DFT results

According to HSE06 + transition-state theory with a kT/h prefactor, the •Ga≡N3 defect near the Al₂SiO₅/GaN(0001) interface (0.9 Å into the GaN from interface 1, the Ga face, (0001), of GaN against Al2SiO5, total charge 0, reaction: Ga• + H2 → Ga-H + H) (remark: one path at one site in one model; the released atom ends up bonded, not free; not checked against measurements) has a log10 of the ZPE-corrected forward rate constant in s⁻¹ at 125 °C of 7.4 and a log10 of the ZPE-corrected forward rate constant in s⁻¹ at 400 °C of 9.9.
According to HSE06 on r2SCAN geometries, an O atom (of a hydroxyl; neighbours Zn at 2.04 Å (which has 4 O), In at 2.19 Å (6 O), In at 2.33 Å (5 O); H at 0.986 Å; 0.99 Å from the defect) at interstitial H (charge -1; as a hydroxyl; nearest metals Zn at 2.5 Å, In at 2.7 Å, Ga at 2.8 Å, In at 2.8 Å and In at 3.0 Å) in amorphous In-Ga-Zn-O (In:Ga:Zn = 1:3:2) (remark: such values missed their lab check; a learned potential made the glass; metals trap two of the electrons, and in HSE06 such forms are almost never as stable as charge +1; includes a lasting rearrangement of the glass) has a nuclear quadrupole coupling constant C_Q of ¹⁷O of -5.52 MHz and a quadrupolar asymmetry parameter ηQ of 0.16.
According to CCSD(T)//ωB97X-D3(BJ), the WBr₃ + O⁺ + 2e⁻ channel in the electron ionization of gas-phase WOBr₃ (remark: not checked against measurements; some of this molecule's thresholds have a large triples correction) has a 0 K thermochemical threshold energy of 20.61 eV.
At the ωB97M-V/SMD//B3LYP-D4 with no outer waters and a literature proton hydration energy level, the aqueous equilibrium C2H6O7P2²⁻ ⇌ C2H5O7P2³⁻ + H⁺ (ligand, in any protonation state: 1-hydroxyethane-1,1-diphosphonate) (remark: this method missed its lab check; the method's mean absolute error on like measurements is 3.0 log units) shows an acid dissociation exponent at 25 °C of 8.8 and a standard free energy of reaction (ΔG°_r, 25 °C) of 50.5 kJ/mol.
According to HSE, Fᵢ in hexagonal GaN (M_tot = 1 μ_B at q = 0, M_tot = 0 μ_B at q = -1) (remark: one charge is never the lowest (negative U); such values missed their lab check) has an effective phonon energy at charge 0, 0/-1 configuration coordinate of 20 meV, an energy released on relaxing charge state -1 from the equilibrium geometry of charge state 0 to its own of 1.98 eV, a Huang–Rhys factor for lattice relaxation after the charge-state change 0 → -1, evaluated in charge state -1 of 47, an effective phonon energy at charge -1, 0/-1 configuration coordinate of 40 meV and an emission linewidth at 0 K for electron capture by the 0 charge state of 0.38 eV.
According to ωB97M-V//PBE0-D3(BJ), the gas-phase reaction CH3CCN(CH3)CH3 → CH3CCNCH3 + CH3 has a 298 K enthalpy of reaction of 274.7 kJ/mol.
According to r2SCAN molecular dynamics, one impact of a neutral 5 eV F atom on bare Cu(111) (incident along the normal, aimed at a point 0.1 Å from the highest Cu atom, on a line that passes 0.10 Å from Cu at the top and 1.36 Å from Cu 2.1 Å below the top, slab at 0 K, depths below the host's highest atom, negative above it) (remark: one trajectory, not a mean) has a depth of the incident particle at 1.1 fs of -2.81 angstrom, a depth of the incident particle at 8.4 fs of -2.18 angstrom, a depth of the incident particle at 15.2 fs of -1.55 angstrom, a depth of the incident particle at 20.1 fs of -1.27 angstrom, a depth of the incident particle at 29.2 fs of -1.63 angstrom and a depth of the incident particle at 40.9 fs of -2.23 angstrom.
According to rev-vdW-DF2, an ordered monolayer of the phosphonic acid C8H19O3P (R-PO(OH)2 → RPO3H* + H*, R = octyl, H* on a surface anion) on bare monoclinic WO3(001) (remark: this kind of calculation missed its lab check; at one density or more, protons moved, so the layer isn't quite the equation's product) has a preferred areal density based on per-molecule energy (1.84 versus 3.69) of 1.84 molecules/nm².
According to rev-vdW-DF2, substrate-free 1L 2H-WSe₂ with one F adatom (remark: not checked against measurements) has a neutral defect formation energy referenced to F₂ gas of -0.74 eV.
At the DD-PBE0 level, self-trapped holes (a peroxide at charge +2) in amorphous In-Ga-Zn oxide (In:Ga:Zn = 3:1:1) (on atoms within a few Å of an O site at the top of the valence band, originally bonded to Zn at 1.93 Å, In at 2.15 Å, In at 2.22 Å, In at 2.26 Å, Fermi level at the conduction band minimum, against the perfect film) (remark: a learned potential made the glass; not checked against measurements, and a related check on crystals missed; one site in one model) shows a defect formation energy, q = +2 of 3.48 eV.
According to r2SCAN+rVV10//rev-vdW-DF2, CHCHCH(a) → CHCHC(a) + H(a) on the Si-terminated (111) face of TiSi₂, Strukturbericht C54 (remark: not checked against measurements) has a reaction energy with each species adsorbed separately of 0.42 eV.
At the r2SCAN+rVV10 level, (1,5-cyclooctadiene)(ethylcyclopentadienyl)iridium adsorbed on hydroxylated α-Al2O3(0001), with 15.3 bridging OH per nm² (coverage 0.73 per nm², intact) shows an energy cost of deforming the surface to its adsorbed geometry of 0.03 eV, an E(adsorbate in adsorbed geometry) − E(relaxed free adsorbate) of 0.06 eV, an interaction term of the adsorption energy, with adsorbate and surface in their deformed geometries of -1.05 eV and a ΔEc,nl on adsorption (nonlocal dispersion term) of -0.65 eV.